Within r²SCAN, the V_Ga–As_Ga pair in zinc-blende gallium arsenide (charge -1) is found to have an atoms-in-molecules (AIM) charge of one arsenic atom 3.9 Å from the defect's center of -0.53 e, an atoms-in-molecules (AIM) charge of one arsenic atom 4.3 Å from the defect's center of -0.47 e, an average net Bader charge of 2 gallium atoms at a distance of 4.4 Å from the defect centre of 0.64 e, an average net Bader charge of 2 gallium atoms at a distance of 5.2 Å from the defect centre of 0.64 e and an atoms-in-molecules (AIM) charge of one gallium atom 5.8 Å from the defect's center of 0.65 e.